| Compound | Symmetry | Functional | Remark | Result | experiment |
|---|---|---|---|---|---|
| IrSe2 | Pnma, No. 62 | PBE | - | formation energy -0.33 eV/atom | - |
| ZnWO4 | P2/c, No. 13 | vdW-DF2 | - | isotropic shear modulus 37.1 GPa; isotropic Young's modulus 101 GPa; isotropic Poisson's ratio 0.362; elastic constant C11 194 GPa; elastic constant C12 76.2 GPa; elastic constant C13 97.5 GPa | - |
| OsO4 | C2/c, No. 15 | r2SCAN | - | formation energy -1.01 eV/atom | formation enthalpy -94.2 kcal/mol, or -0.817 eV/atom (yellow, 298 K) |
| Mn2ZnAs2 | P-3m1, No. 164 | vdW-DF3-opt2 | in its own antiferromagnetic order | net magnetic moment 0.00 μB/atom | - |